Computed values

1. film of SiO2 on (110) Si0.75Ge0.25 fully strained to Si, Si atom (bonded to 1 F at 1.59 Å, 2 O at 1.60 to 1.62 Å and 1 Si at 2.32 Å; bonded to the added F; 1.3 Å into the amorphous SiO2 from the interface) at a Si dangling bond (backed by two O and one Si) with added F (charge 0; 1.7 Å into the amorphous SiO2 from the interface) in a stack: r2SCAN ΔSCF on HSE06 geometries (remark: atoms' shifts narrowly missed their lab check; one small model of the interface; the frozen core made Si's shifts 12% too large in test molecules; includes this model's interface dipole) core-level Si 2p binding-energy shift (relative to the mean line inside the Si0.75Ge0.25 without the defect) 2.81 eV
2. ZrO2/SiO2 gate stack on Si(001), Si atom (bonded to 1 H at 1.72 Å and 4 Si at 2.33 to 2.53 Å; bonded to the added H; 7.4 Å into the Si from the Si/SiO2 interface at the channel's upper face) at interstitial H (charge -1; 7.4 Å into the Si from the Si/SiO2 interface at the channel's lower face) in a stack: PBEsol ΔSCF on HSE06 geometries (remark: atoms' shifts narrowly missed their lab check; one small model of the interface; the frozen core made Si's shifts 12% too large in test molecules) core-level Si 2p binding-energy shift (relative to the mean line inside the Si without the defect) -0.37 eV, initial-state part of the Si 2p shift (relative to the mean line inside the Si without the defect) -0.39 eV, final-state (screening) part of the Si 2p shift (relative to the mean line inside the Si without the defect) 0.02 eV
3. monoclinic HfO2(001) on amorphous SiO2, Si atom (bonded to 3 O at 1.69 to 1.75 Å and 1 Hf at 2.69 Å; 1.4 Å from the defect's centre; 0.6 Å into the amorphous SiO2 from the interface) at an O vacancy (charge -1; spin moment 1 μB; 0.6 Å into the amorphous SiO2 from the interface) in a stack: PBEsol ΔSCF on HSE06 geometries (remark: atoms' shifts narrowly missed their lab check; one small model of the interface; the mean of any spin-split line; the frozen core made Si's shifts 12% too large in test molecules) core-level Si 2p binding-energy shift (relative to the mean line inside the amorphous SiO2 without the defect) -2.60 eV
4. SiO2 on the {0001} faces of 4H-SiC, Si atom (bonded to 3 C at 1.84 to 1.85 Å; 2.2 Å from the defect's centre; 1.2 Å into the 4H-SiC from the interface at the Si face (0001) of 4H-SiC) at an O vacancy with added F (charge 0; spin moment 1 μB; 1.0 Å into the amorphous SiO2 from the interface at the Si face (0001) of 4H-SiC) in a stack: r2SCAN ΔSCF on HSE06 geometries (remark: atoms' shifts narrowly missed their lab check; one small model of the interface; the mean of any spin-split line; the frozen core made Si's shifts 12% too large in test molecules) core-level Si 2p binding-energy shift (relative to the same atom without the defect) -0.74 eV
5. Si3N4 on Si(001), Si atom (bonded to 4 N at 1.72 Å; 2.3 Å from the defect's centre; 1.0 Å into the amorphous Si3N4 from the interface) at interstitial H (charge 0; spin moment 1 μB; 0.3 Å into the Si from the interface) in a stack: r2SCAN ΔSCF on HSE06 geometries (remark: atoms' shifts narrowly missed their lab check; one small model of the interface; the mean of any spin-split line; the H stays a proton, with its electrons on the stack's own atoms; the frozen core made Si's shifts 12% too large in test molecules) core-level Si 2p binding-energy shift (relative to the same atom without the defect) 0.01 eV
6. HfO2/SiO2 on Si(001), Si atom (bonded to 2 O at 1.63 to 1.64 Å and 2 Si at 2.37 to 2.44 Å; 4.6 Å from the defect's centre; 0.2 Å into the Si from the Si/SiO2 interface at the channel's upper face) at interstitial H (charge +1; 0.9 Å into the Si from the Si/SiO2 interface at the channel's upper face) in a stack: r2SCAN ΔSCF on HSE06 geometries (remark: atoms' shifts narrowly missed their lab check; one small model of the interface; the frozen core made Si's shifts 12% too large in test molecules) core-level Si 2p binding-energy shift (relative to the mean line inside the Si without the defect) 2.30 eV
7. Si3N4 with an overlayer of SiO2, Si atom (bonded to 3 N at 1.72 to 1.79 Å and 1 Si at 2.29 Å; bonded to the added Si; 6.2 Å into the amorphous Si3N4 from the interface) at interstitial Si (charge -2; 5.8 Å into the amorphous Si3N4 from the interface) in a stack: HSE06 ΔSCF (remark: atoms' shifts narrowly missed their lab check; one small model of the interface; includes a wider rearrangement of the stack; a bond of the stack has broken; the frozen core made Si's shifts 12% too large in test molecules) core-level Si 2p binding-energy shift (relative to the mean line inside the amorphous Si3N4 without the defect) -1.66 eV
8. SiO2/Si(111) interface, Si atom (bonded to 4 Si at 2.36 to 2.42 Å; 2.4 Å from the defect's centre; 1.5 Å into the Si from the interface) at a Si vacancy (charge 0; 0.9 Å into the Si from the interface) in a stack: HSE06 ΔSCF (remark: atoms' shifts narrowly missed their lab check; one small model of the interface; the frozen core made Si's shifts 12% too large in test molecules) core-level Si 2p binding-energy shift (relative to the same atom without the defect) -0.02 eV
9. Si4O5N2 on Si(001), Si atom (bonded to 1 H at 1.50 Å, 1 O at 1.64 Å and 2 Si at 2.36 to 2.39 Å; 3.1 Å from the defect's centre; 1.0 Å into the Si from the interface) at a regular Si-Si bond with added 2 H (charge 0; 1.0 Å into the Si from the interface) in a stack: r2SCAN ΔSCF on HSE06 geometries (remark: atoms' shifts narrowly missed their lab check; one small model of the interface; a bond of the stack has broken; the frozen core made Si's shifts 12% too large in test molecules) core-level Si 2p binding-energy shift (relative to the same atom without the defect) -0.08 eV
10. all-amorphous Al2O3-on-SiO2 stack, Si atom (bonded to 4 O at 1.58 to 1.65 Å; 3.1 Å from the defect's centre; 6.1 Å into the amorphous SiO2 from the other interface) at an O vacancy (charge +2; 4.8 Å into the amorphous SiO2 from the interface) in a stack: r2SCAN ΔSCF on HSE06 geometries (remark: atoms' shifts narrowly missed their lab check; one small model of the interface; atoms move off their sites; the frozen core made Si's shifts 12% too large in test molecules) core-level Si 2p binding-energy shift (relative to the same atom without the defect) 1.04 eV
11. 4H-SiC (space group P63mc), interstitial Ir, 4H polytype, charge -1, atom: Si with 3 C at 1.84 to 2.03 Å and 1 Ir at 2.15 Å, 2.2 Å from the defect: r2SCAN ΔSCF (remark: such values missed their lab check; the frozen core may make Si's shifts 10 to 20% too large) core-level Si 2p binding-energy shift (relative to the same site in the perfect crystal) -0.98 eV, core-level Si 2p binding-energy shift (relative to the mean over Si's sites in the perfect crystal) -1.00 eV, initial-state part of the Si 2p shift (relative to the same site in the perfect crystal) -0.60 eV, final-state (screening) part of the Si 2p shift (relative to the same site in the perfect crystal) -0.38 eV
12. sandwich of non-crystalline SiO2 between ruthenium (0001) slabs enriched in oxygen by 1.1 atoms per nm², Si atom (bonded to 3 O at 1.63 to 1.66 Å and 1 Si at 2.51 Å; 1.4 Å from the defect's centre; 4.8 Å into the amorphous SiO2 from the electrode's outer plane) at an O vacancy (3.8 Å into the amorphous SiO2 from the electrode's outer plane) in a stack: r2SCAN ΔSCF (remark: atoms' shifts narrowly missed their lab check; one small model of the interface; the frozen core made Si's shifts 12% too large in test molecules) core-level Si 2p binding-energy shift (relative to the same atom without the defect) -1.00 eV
13. (100)-oriented orthorhombic Hf0.5Zr0.5O2 on amorphous SiO2, Si atom (bonded to 1 H at 1.57 Å, 2 O at 1.61 to 1.67 Å and 1 Zr at 2.83 Å; bonded to the added H; 0.2 Å into the amorphous SiO2 from the interface) at an O vacancy with added H (charge -1; 0.3 Å into the amorphous SiO2 from the interface) in a stack: r2SCAN ΔSCF on HSE06 geometries (remark: atoms' shifts narrowly missed their lab check; one small model of the interface; the alloy is an ordered stand-in; atoms move off their sites; the frozen core made Si's shifts 12% too large in test molecules) core-level Si 2p binding-energy shift (relative to the mean line inside the amorphous SiO2 without the defect) -2.42 eV
14. Hf0.5Zr0.5O2/SiO2 gate stack on Si(001), Si atom (bonded to 3 O at 1.62 to 1.63 Å and 1 Si at 2.35 Å; 2.1 Å from the defect's centre; 0.8 Å into the amorphous SiO2 from the SiO2/Hf0.5Zr0.5O2 interface nearest the channel's lower face) at an O vacancy (charge 0; 0.8 Å into the amorphous SiO2 from the SiO2/Hf0.5Zr0.5O2 interface nearest the channel's lower face) in a stack: PBEsol ΔSCF on HSE06 geometries (remark: atoms' shifts narrowly missed their lab check; one small model of the interface; atoms move off their sites; the frozen core made Si's shifts 12% too large in test molecules; includes this model's interface dipole) core-level Si 2p binding-energy shift (relative to the mean line inside the Si without the defect) 2.28 eV, initial-state part of the Si 2p shift (relative to the mean line inside the Si without the defect) 0.67 eV, final-state (screening) part of the Si 2p shift (relative to the mean line inside the Si without the defect) 1.61 eV
15. Si2N2O on Si(001), Si atom (bonded to 2 O at 1.59 to 1.60 Å and 2 N at 1.65 to 1.83 Å; 2.8 Å from the defect's centre; 3.9 Å into the amorphous Si2N2O from the interface) at an O vacancy (charge +2; 2.8 Å into the amorphous Si2N2O from the interface) in a stack: PBEsol ΔSCF on HSE06 geometries (remark: atoms' shifts narrowly missed their lab check; one small model of the interface; the frozen core made Si's shifts 12% too large in test molecules; includes this model's interface dipole) core-level Si 2p binding-energy shift (relative to the mean line inside the Si without the defect) 3.90 eV, initial-state part of the Si 2p shift (relative to the mean line inside the Si without the defect) 2.15 eV, final-state (screening) part of the Si 2p shift (relative to the mean line inside the Si without the defect) 1.75 eV
16. HfO2/SiO2 gate stack on Si0.75Ge0.25(001) biaxially strained to Si, Si atom (bonded to 3 Si at 2.37 to 2.38 Å; 2.1 Å from the defect's centre; 7.4 Å into the Si0.75Ge0.25 from the Si0.75Ge0.25/SiO2 interface at the channel's lower face) at a Si vacancy (charge -2; 7.3 Å into the Si0.75Ge0.25 from the Si0.75Ge0.25/SiO2 interface at the channel's upper face) in a stack: HSE06 ΔSCF (remark: atoms' shifts narrowly missed their lab check; one small model of the interface; the alloy is an ordered stand-in; an unsure alignment; the frozen core made Si's shifts 12% too large in test molecules; not converged with the cell's size) core-level Si 2p binding-energy shift (relative to the mean line inside the Si0.75Ge0.25 without the defect) -1.32 eV